Calculated properties

Calculations on Al3PAs2 [P3m1, No. 156] (+2% uniaxial strain along [1-100]) with PBEsol yield a total energy per atom referenced to zero strain of 2.994 meV/atom and a stress along the uniaxial loading direction (positive for tension) of 2.205 GPa. With PBEsol, we obtain for BeZnGe2As4 [I-4, No. 82] (+1% uniaxial strain along [110], other dimensions held) a total energy per atom referenced to zero strain of 0.902 meV/atom and a stress along the uniaxial loading direction (positive for tension) of 1.367 GPa. With PET-OMat-S (machine-learned potential), we obtain for ordered Cd0.8Zn0.2S0.8Se0.2 [R3m, No. 160] (+3.6% biaxial strain in the (0001) plane) a total energy per atom referenced to zero strain of 18.79 meV/atom and an average in-plane stress (tensile positive) of 3.163 GPa. With PET-MAD-S 1.6 (machine-learned potential), we obtain for MgScNO [P4/mmm, No. 123] (-2.4% uniaxial strain along [001]) a total energy per atom referenced to zero strain of 6.395 meV/atom and a stress along the uniaxial loading direction (positive for tension) of -8.339 GPa. Calculations on SrBeSbH [P3m1, No. 156] (-1.5% uniaxial strain along [0001]) with LDA yield a total energy per atom referenced to zero strain of 0.963 meV/atom and a stress along the uniaxial loading direction (positive for tension) of -1.145 GPa. With PBEsol, we obtain for LiVTe2 [P63/mmc, No. 194] (-1% biaxial strain in the (0001) plane) a total energy per atom referenced to zero strain of 1.626 meV/atom and an average in-plane stress (tensile positive) of -1.223 GPa. With r²SCAN+D3(BJ), we obtain for ordered MgSn0.5Si0.5N2 [I-42m, No. 121] (-4.5% uniaxial strain along [100]) a total energy per atom referenced to zero strain of 7.836 meV/atom and a stress along the uniaxial loading direction (positive for tension) of -4.253 GPa. Calculations on SrCO3 [R3m, No. 160] (+1% uniaxial strain along [1-100]) with PBEsol+D3(BJ) yield a total energy per atom referenced to zero strain of 0.511 meV/atom and a stress along the uniaxial loading direction (positive for tension) of 1.349 GPa. With r2SCAN, we obtain for wurtzite InN (-2.4% uniaxial strain along [11-20], other dimensions held) a total energy per atom referenced to zero strain of 6.440 meV/atom and a stress along the uniaxial loading direction (positive for tension) of -5.592 GPa. Calculations on CdHgS2 [P3m1] (+2.4% biaxial strain in the (0001) plane, other dimensions held) with PET-OMat-S (machine-learned potential) yield a total energy per atom referenced to zero strain of 10.75 meV/atom and an average in-plane stress (tensile positive) of 2.554 GPa. With MACE-MPA-0 (machine-learned potential), we obtain for AlSn3Cu2 [Fmm2, No. 42] (-1.2% uniaxial strain along [010]) a total energy per atom referenced to zero strain of 0.454 meV/atom and a stress along the uniaxial loading direction (positive for tension) of -0.609 GPa. Calculations on MgGeN2 [R-3m, No. 166] (+1% uniaxial strain along [11-20]) with PET-OMAD-S (machine-learned potential) yield a total energy per atom referenced to zero strain of 1.158 meV/atom and a stress along the uniaxial loading direction (positive for tension) of 3.829 GPa.